With r2SCAN, we obtain for Ga4Mg3Ca (space group P4/mmm) a density of states at the Fermi energy of 0.32 per eV per atom. Calculations on La3NTeSe (space group P2_1/m) with r2SCAN+rVV10 yield a Fermi-level density of states g(EF) in the presence of SOC of 0.33 per eV per atom. With HSE06, we obtain for CuAg2RbSe2 (space group Pnnm) a calculated band-gap energy of 1.38 eV. With r2SCAN, we obtain for TaTi2P2 (space group P4/mbm) a titanium 3d density of states at the Fermi energy per eV per titanium atom of 0.73, a tantalum 5d density of states at the Fermi energy per eV per tantalum atom of 0.87 and a phosphorus 3p density of states at the Fermi energy per eV per phosphorus atom of 0.12. Calculations on Sr9CaSi6 (space group I4/m) with r2SCAN yield an elastic constant C16 of -1.6 GPa. With r2SCAN, we obtain for NiPt2Sn8 (space group P-1) an average QTAIM atomic volume of Ni of 15.5 Å³, an average QTAIM atomic volume of Pt of 23.6 Å³ and an average QTAIM atomic volume of Sn of 24.0 Å³. With r2SCAN+U, we obtain for BaNpVO6 (space group P312) a V–O nearest-neighbor distance of 1.94 Å, a Np–O nearest-neighbor distance of 2.06 Å and a Ba–O nearest-neighbor distance of 2.70 Å. With r2SCAN, we obtain for Pd5LaCaP2 (space group P4/mmm) a reflectance at 450 nm of 50 %, a reflectance at 550 nm of 53 %, a reflectance at 633 nm of 58 % and a reflectance at 650 nm of 59 %. Calculations on PdYAs (space group P6_3mc) with r2SCAN yield a plasma frequency ωp of 1.02 eV, a root mean square (RMS) electron velocity on the Fermi surface of 2.59 ×10⁵ m/s, a ρ0λ product of 173 ×10⁻¹⁶ Ω m², a minimum plasma frequency of 0.71 eV, a largest principal plasma frequency of 1.15 eV and a ρ × λ (best axis) of 153 ×10⁻¹⁶ Ω m². Calculations on IrLaSr (space group P2_1/m) with r2SCAN yield a lanthanum 5d occupation number per atom of 2.2, a band center ε_5d − EF of occupied La states of -2.14 eV, a lanthanum 4f occupation number per atom of 0.2, a band center ε_4f − EF of occupied La states of -2.04 eV, an iridium 5d occupation number per atom of 8.3 and a band center ε_5d − EF of occupied Ir states of -2.20 eV. Calculations on AuPd14Mg (space group Amm2) with r2SCAN yield a palladium 4d density of states at the Fermi energy per eV per palladium atom of 1.13 and a gold 5d density of states at the Fermi energy per eV per gold atom of 0.27. Calculations on Pb2LiK3O6 (space group C2/m) with r2SCAN yield a formation energy from the elements of -1.46 eV atom⁻¹.